Q: What does r2SCAN give for Ti5Al3 in Cmmm?
A: The elastic constant (C44) is 93.3 GPa, the elastic constant (C55) is 93.5 GPa and the elastic constant (C66) is 113 GPa.

Q: What does r2SCAN give for trigonal La₂Rh₃PdIn₂ in P3m1?
A: The elastic constant (C11) is 130 GPa, the elastic constant (C12) is 70.2 GPa, the elastic constant (C13) is 56.3 GPa, the elastic constant (C33) is 98.3 GPa, the elastic constant (C44) is 26.1 GPa and the elastic constant (C14) is 2.1 GPa.

Task: estimate the r2SCAN result for tetragonal CuAuGa₂Se₄ in I4̄2m.
Answer: elastic constant (C11) 86.5 GPa, elastic constant (C12) 55.2 GPa, elastic constant (C13) 56.3 GPa, elastic constant (C33) 89.4 GPa, elastic constant (C44) 24.6 GPa and elastic constant (C66) 27.5 GPa

Task: estimate the r2SCAN result for CaHf4N6 in Cmcm.
Answer: elastic constant (C44) 127 GPa, elastic constant (C55) 78.1 GPa and elastic constant (C66) 115 GPa

Q: What does r2SCAN give for orthorhombic RhAu₂Zn₂ in Cmmm (remark: elastically unstable)?
A: The elastic constant (C44) is -4.8 GPa, the elastic constant (C55) is 63.3 GPa and the elastic constant (C66) is 74.0 GPa.

Q: What does r2SCAN give for tetragonal IrCu₂Zn₅ in I4/mmm?
A: The elastic constant (C11) is 212 GPa, the elastic constant (C12) is 97.3 GPa, the elastic constant (C13) is 141 GPa, the elastic constant (C33) is 173 GPa, the elastic constant (C44) is 106 GPa and the elastic constant (C66) is 55.9 GPa.

Task: estimate the r2SCAN result for tetragonal CoMn₃N₄ in I4̄2m.
Answer: elastic constant (C11) 194 GPa, elastic constant (C12) 145 GPa, elastic constant (C13) 141 GPa, elastic constant (C33) 202 GPa, elastic constant (C44) 58.4 GPa and elastic constant (C66) 61.1 GPa

Task: estimate the r2SCAN result for tetragonal ZrPdIn₅ in P4/mmm.
Answer: elastic constant (C11) 123 GPa, elastic constant (C12) 51.0 GPa, elastic constant (C13) 69.9 GPa, elastic constant (C33) 129 GPa, elastic constant (C44) 23.3 GPa and elastic constant (C66) 22.9 GPa